Simulation summary

| Formula | Symmetry | Case | Theory | Remark | Result |
|---|---|---|---|---|---|
| InCu3O2 | R-3m | +2.4% equibiaxial strain in (0001) | PBEsol | - | electronic density of states near the Fermi level (within about 0.2 eV) 0.060 states/eV per atom; E_strain 2.645 meV atom⁻¹; avg. in-plane stress (+ = tension) 1.097 GPa |
| VSTe | R3m | external pressure of 2 GPa | vdW-DF-cx | - | electronic density of states near the Fermi level (within about 0.2 eV) 0.589 states/eV per atom; ⟨vF⟩ 1.914 10⁵ m/s; spin polarization P close to the Fermi level -47.49 %; largest local spin magnetic moment μ_spin 0.648 μ_B |
| MoSb | P63/mmc | - | PBEsol | - | electronic density of states near the Fermi level (within about 0.2 eV) 0.609 states/eV per atom |
| In2F | P-3m1 | - | LDA (VWN) | - | electronic density of states near the Fermi level (within about 0.2 eV) 0.263 states/eV per atom; ⟨vF⟩ 10.72 10⁵ m/s |
| Hf2ZrTiN4 | P2/m | -2% equibiaxial strain in (001) | PBEsol | - | electronic density of states near the Fermi level (within about 0.2 eV) 0.355 states/eV per atom; E_strain 13.82 meV atom⁻¹; avg. in-plane stress (+ = tension) -9.944 GPa |
| PdHg2Zn | Pmm2 | +3% (001) biaxial strain, out-of-plane dimension fixed | PBEsol | - | electronic density of states near the Fermi level (within about 0.2 eV) 0.364 states/eV per atom; avg. in-plane stress (+ = tension) 5.688 GPa |
| Ta5TiN3 | Cm | - | r²SCAN+rVV10 | - | electronic density of states near the Fermi level (within about 0.2 eV) 0.294 states/eV per atom |
| RbGaCuP2 | P-4m2 | - | PW91 | doubtful | electronic density of states near the Fermi level (within about 0.2 eV) 0.218 states/eV per atom |